DFT results

With DD-PBE0 on HSE06 geometries, we obtain for hafnium-site vanadium in monoclinic hafnia (P21/c, No. 14) (charge 0, spin 1/2, about C1 symmetry, nucleus: O with 1 V at 1.95 Å and 2 Hf at 2.05 to 2.06 Å, 1.95 Å from the atom with the most spin) a ¹⁷O isotropic hyperfine coupling constant of 3.05 MHz, an anisotropic ¹⁷O hyperfine coupling constant b (A∥ = a + 2b) of -3.40 MHz, a nuclear quadrupole coupling constant of ¹⁷O of -2.55 MHz and a spin density integrated over the atom's Voronoi cell of 0.000 electrons.
Calculations on a carbon–gallium defect pair (CAl–GaAl) in alpha-aluminum oxide (R-3c, No. 167) (charge 0, spin 1/2, about C1 symmetry, nucleus: O with 4 Al at 1.84 to 1.97 Å, 2.56 Å from the atom with the most spin) with r2SCAN on HSE06 geometries (remark: this charge is never the stable one; in a test radical the isotropic part was over 25% off the all-electron value) yield a ¹⁷O isotropic hyperfine coupling constant of -9.00 MHz and an anisotropic ¹⁷O hyperfine coupling constant b (A∥ = a + 2b) of -3.21 MHz.
With DD-PBE0 on HSE06 geometries, we obtain for a calcium–tantalum defect pair (CaZr–TaZr) in monoclinic zirconium dioxide (charge -2, spin 1/2, about C1 symmetry, nucleus: O with 1 Ta at 2.03 Å and 2 Zr at 2.08 to 2.14 Å, 2.03 Å from the atom with the most spin) a ¹⁷O isotropic hyperfine coupling constant of 3.64 MHz, an anisotropic ¹⁷O hyperfine coupling constant b (A∥ = a + 2b) of -2.76 MHz, a nuclear quadrupole coupling constant of ¹⁷O of -1.66 MHz and a spin density integrated over the atom's Voronoi cell of 0.034 electrons.